Simulation summary

DFT (PBEsol) gives Pb7Bi3O2 (I4/mmm) a volumetric mass density of 10.62 g/cm3, a mean nearest-neighbour distance of 2.732 Å, a cell length a of 4.993 Å, a c-axis lattice parameter of 26.46 Å and an average distance from the Pb site to its first coordination shell of 3.131 Å.
DFT-LDA predicts that K3SiH7 (P4/mbm) (remark: doubtful) has an average electron effective mass of 0.67 m_e.
DFT (PBEsol) predicts that LuV2 (P6/mmm) has a heat of formation of 0.4 eV/atom.
DFT (PBEsol) gives NpSi2 (neptunium disilicide) (C2/c) (+2% (010) biaxial strain) a magnetization M of 0.0 μ_B/atom.
EAM (force field) gives TaMoCo5Pt (C2) an arithmetic mean of the Voigt and Reuss shear moduli of 46.92 GPa, an isotropic Young's modulus in the Voigt–Reuss–Hill (VRH) scheme of 129.2 GPa, a max. Γ phonon freq. (computed cell) of 287.9 cm-1, a total energy with respect to the Amm2-ordered phase of 1.379 meV atom⁻¹, a Hill-averaged Poisson ratio of 0.377 and a longitudinal sound velocity vl (polycrystalline) of 4.361 km s⁻¹.
DFT (r2SCAN) predicts that Sc9Al3N2 (P-3m1) (at 4 GPa) (remark: doubtful: the average over energy may be far from the value at the Fermi level itself, and can even change the other way) has an electronic density of states near the Fermi level (within about 0.4 eV) of 0.745 states/eV per atom.
DFT (PBEsol) gives FeCu3Ni3 (I4mm) an electronic density of states near the Fermi level (within about 0.2 eV) of 1.087 states/eV per atom, a spin polarisation in the vicinity of the Fermi level of -39.65 % and a largest local magnetic moment (spin contribution) of 2.477 μB.
hybrid DFT (HSE06) gives Cr3NbHf2N6 (P3m1) (remark: doubtful: it includes the strain energy of another functional's geometry) a heat of formation of -1.2 eV/atom.
DFT (r2SCAN) predicts that CrWP8 (C2) has a mean bond length between the W site and its 6 nearest neighbours of 2.411 Å.
CAM-B3LYP gives Sn4SO7 (R3) a calculated minimum direct band gap of 4.493 eV and a median of the optical transition energies of 11.67 eV.
DFT (PBEsol) gives ScNbMnFe (P4_2/mmc) a magnetization M of 0.1 μ_B/atom.
OFR2 predicts that InB3N2As2 (Cm) (at 3 GPa) has a volume per atom of 13 Å3/atom.